Simulation summary

crystal	symmetry	functional	result	measured
HfCd2O4	P4122	r2SCAN	density 7.85 g/cm³; energy above competing phases 37 meV/atom; cohesive energy 5.15 eV/atom	-
CdBe8Ni12RbAs4	Pmmm	r2SCAN	density 6.29 g/cm³; energy above competing phases 64 meV/atom; cohesive energy 4.19 eV/atom; states at Fermi level 0.43 per eV per atom	-
Ga3Ni5Ba	P63/mmc	r2SCAN	density 7.57 g/cm³; energy above competing phases 45 meV/atom; cohesive energy 4.07 eV/atom; states at Fermi level 0.55 per eV per atom	-
Na8Ta9N18	C2/m	r2SCAN	density 7.95 g/cm³; energy above competing phases 57 meV/atom; states at Fermi level 0.20 per eV per atom	-
cadmium selenide (CdSe)	P63/mmc	r2SCAN+rVV10	density 5.87 g/cm³; energy above competing phases 87 meV/atom; cohesive energy 2.65 eV/atom	CdSe (P63mc): cohesive energy = 484 kJ/mol (heats of formation); CdSe (wurtzite, P63mc): density = 5.63 g/cm³
Al5Ga2Ru6Li4	I4/mmm	r2SCAN	density 6.03 g/cm³; energy above competing phases 31 meV/atom; cohesive energy 4.49 eV/atom; states at Fermi level 0.65 per eV per atom	-
Ni5CuZnGa2As	R3m	r2SCAN+rVV10	density 9.13 g/cm³; energy above competing phases 70 meV/atom; cohesive energy 4.18 eV/atom; states at Fermi level 0.52 per eV per atom	-
CsAu	Cmmm	r2SCAN+rVV10	density 7.56 g/cm³; cohesive energy 2.60 eV/atom	CsAu (CsCl type, Pm-3m): density = 7.065 g/cm³